First-principles data

Task: estimate the DFT (r2SCAN) result for La on Ti's site in amorphous TiSi (mean over sites) (remark: not checked against measurements; a learned potential made the glass; some hops differ from the host atom's; only 1 site gave a value; sites were chosen for an easy hop of the host's atom).
Answer: activation energy of the vacancy hop relative to Ti's own (barrier difference less binding) -1.51 eV